{"compound": "fluorinated m-HfO2(-111) at a coverage of 18.3 F atoms nm⁻²", "system": "C atom (bonded to O and Co; C-O 1.14 Å, C-Co 1.80 Å; one of 5 alike) of intact adsorbed dicobalt hexacarbonyl tert-butylacetylene, coverage 0.76 per nm²", "method": "r²SCAN on r²SCAN+rVV10 geometries", "remark": "the surface is metastable, as it has a lower form; a bond of the surface opens; less sure, as electrons probably drifted into a level that the hole pulls down", "Bader atomic charge q(C) in the core-hole final state, hole charge counted [e]": 0.47, "number of electrons gained by the adsorbate on core-hole formation from Bader analysis, which overestimates the charge transfer": 0.05}
{"compound": "Ru(0001)-p(2×2)-O (θ = 1/4, hcp sites)", "system": "C atom (bonded to 3 H and C; 2.8 Å above the adsorbate-free surface's top heavy atom; one of 2 alike) of intact adsorbed Mo(NtBu)2(NMe2)2, coverage 0.57 per nm²", "method": "r²SCAN on r²SCAN+rVV10 geometries", "Bader effective charge of carbon in the ground state [e]": 0.01, "Bader atomic charge q(C) in the core-hole final state, hole charge counted [e]": -1.11, "number of electrons gained by the adsorbate on core-hole formation from Bader analysis, which overestimates the charge transfer": 0.60}
{"compound": "4H-silicon carbide", "space_group": "P63mc", "system": "C–Ti complex (C_Si–Ti_Si), 4H polytype, charge 0, on the Si site with 4 C at 1.88 to 1.89 Å", "method": "r²SCAN", "Bader charge on a single C atom at 1.0 Å from the defect centre [e]": -1.77, "Bader charge on a single C atom at 1.5 Å from the defect centre [e]": 0.10, "Bader charge on a single C atom at 2.2 Å from the defect centre [e]": -2.01, "Bader charge on a single C atom at 2.3 Å from the defect centre [e]": -2.02, "Bader charge on a single C atom at 2.5 Å from the defect centre [e]": -2.51, "Bader charge on a single C atom at 2.6 Å from the defect centre [e]": -2.50}
{"compound": "baddeleyite (zirconia)", "system": "C–Y complex (C_O–Y_Zr), charge +3, on the O site with 3 Zr at 2.05 to 2.16 Å, atom: C with 2 O at 1.30 to 1.33 Å and 2 Zr at 2.45 to 2.62 Å, part of the defect", "method": "r²SCAN", "ground-state partial charge on carbon from Bader analysis [e]": 1.14}